First-principles data

1. MnFeAu4Pd3 (P-1), P-1 order with 100% unlike pairs: PET-OMat-S (machine-learned potential) formation energy from the elements -0.1 eV per atom
2. tetragonal Pb₂SSe (P4/mmm): PBEsol formation energy from the elements -0.5 eV per atom